According to r²SCAN+rVV10, wurtzite Zn₀.₆₇Mg₀.₃₃O(0001) sandwiched between short-circuited Mo-terminated MoN(0001) electrodes (8 cation planes thick, ordered alloy with zigzag chains of the rarer cation, NiAs-type MoN strained to fit the film, single domain, planes counted from the interface that the polarization points away from) (remark: not checked against measurements; an interface reacted) has a cation–anion polar displacement along the film normal in cation plane 1 of 0.93 Å, a cation–anion polar displacement along the film normal in cation plane 2 of 0.61 Å, a cation–anion polar displacement along the film normal in cation plane 3 of 0.61 Å, a cation–anion polar displacement along the film normal in cation plane 4 of 0.61 Å, a cation–anion polar displacement along the film normal in cation plane 5 of 0.60 Å and a cation–anion polar displacement along the film normal in cation plane 6 of 0.58 Å.
According to r²SCAN+rVV10, a wurtzite Ga₀.₆₇Sc₀.₃₃N(0001) film sandwiched between Ir-terminated IrAl(001) electrodes under short-circuit conditions (8 cation planes, zigzag-chain ordered alloy of the minority cation, CsCl-type IrAl clamped to the film's in-plane lattice parameter, abrupt single-domain supercell, planes numbered from the interface facing the tail of P) (remark: not checked against measurements) has a cation–anion polar displacement along the film normal in cation plane 1 of 0.54 Å, a cation–anion polar displacement along the film normal in cation plane 2 of 0.58 Å, a cation–anion polar displacement along the film normal in cation plane 3 of 0.57 Å, a cation–anion polar displacement along the film normal in cation plane 4 of 0.57 Å, a cation–anion polar displacement along the film normal in cation plane 5 of 0.57 Å and a cation–anion polar displacement along the film normal in cation plane 6 of 0.58 Å.
According to r²SCAN+rVV10, (0001)-oriented wurtzite GaN between shorted (110)-oriented niobium electrodes (8 cation planes thick, bcc Nb strained to fit the film, single domain, planes counted from the interface that the polarization points away from) (remark: not checked against measurements; an electrode reconstructed; an interface reacted) has a cation–anion polar displacement along the film normal in cation plane 1 of 1.67 Å, a cation–anion polar displacement along the film normal in cation plane 2 of 0.64 Å, a cation–anion polar displacement along the film normal in cation plane 3 of 0.65 Å, a cation–anion polar displacement along the film normal in cation plane 4 of 0.65 Å, a cation–anion polar displacement along the film normal in cation plane 5 of 0.65 Å and a cation–anion polar displacement along the film normal in cation plane 6 of 0.65 Å.
According to r²SCAN+rVV10, a polar Pca2_1 HfO₂(001) slab between the (110) faces of two tungsten electrodes shorted together (8 cation planes thick, bcc W strained to fit the film, abrupt single-domain model, polarization counted from cubic fluorite, with 1 O added for each outermost cation at its top interface, polarized away from the top interface, planes counted from the interface that the polarization points away from) (remark: not checked against measurements) has a cation–anion polar displacement along the film normal in cation plane 1 of 0.32 Å, a cation–anion polar displacement along the film normal in cation plane 2 of 0.28 Å, a cation–anion polar displacement along the film normal in cation plane 3 of 0.29 Å, a cation–anion polar displacement along the film normal in cation plane 4 of 0.30 Å, a cation–anion polar displacement along the film normal in cation plane 5 of 0.30 Å and a cation–anion polar displacement along the film normal in cation plane 6 of 0.30 Å.